Simulation summary

formula & system & theory & remark & result \\
\hline
a-ErYO$_3$ gate dielectric on GaN & - & dielectric-dependent PBE0 & a learned potential made the glass; 4f levels left out & calculated dielectric film band gap (E$_g$) 5.421 eV \\
Pm-3m HoRh(100) on Fm-3m TaN(100) & - & r²SCAN+rVV10 & - & ideal work of separation 2.94 J/m2; closest atomic contact across the interface 2.13 Å; contact potential V$_c$ 1.01 eV \\
Fd$\bar{3}$m YRh$_2$ (100)/Pbca HfO$_2$ (010) stack & - & r²SCAN+rVV10 & this method failed a lab check: work of separation & ideal work of separation 2.61 J/m2 \\
a-Hf$_{0.8}$Si$_{0.2}$O$_2$ gate dielectric on GaN & - & r²SCAN with hybrid band edges & a learned potential made the glass & hole injection barrier 1.189 eV \\
P6$_3$/mmc Nb$_2$AlC (0001)/Fm$\bar{3}$m CaF$_2$ (110) Schottky contact & - & r²SCAN+rVV10 with HSE06 band edges & this method failed a lab check: a barrier's change between two metals on one substrate & Φ$_{Bn}$ 2.88 eV; Φ$_{Bp}$ 6.62 eV \\
C substituting for Si at the CoSi$_2$(001)/Si(001) interface with a half monolayer of Co & 1.69 × 10¹⁴ atoms per square centimeter & DFT-r2SCAN & another sort of site lies lower; the contact is strongly strained; a lone dopant may differ; an idealized interface; this method failed its lab check & substitutional impurity energy on the cobalt site in the bulk region of CoSi$_2$, referenced to the principal interface site 0.78 eV; substitutional impurity energy on the silicon site in the bulk region of CoSi$_2$, referenced to the principal interface site 2.44 eV \\
Ti-terminated Ti$_2$SnC (0001) (211 MAX structure) covered by La (001) & - & r²SCAN+rVV10 & - & interfacial distance 2.88 Å \\
CoAl(110) on LaAlO3(11−20) (rhombohedral perovskite structure) & - & r²SCAN+rVV10 & - & interfacial distance 2.27 Å \\